Calculated properties

Within PBEsol ΔSCF on r2SCAN geometries, a Cl dopant on a Se site paired with a Se monovacancy in 2H-WSe2 (2H polytype, at the measured lattice, charge +1, atom: Cl with 3 W at 2.43 Å, part of the defect) (remark: such values missed their lab check, which had only other elements) is found to have a Cl 2p core-level shift with respect to Cl_Se in the +1 charge state of 0.02 eV.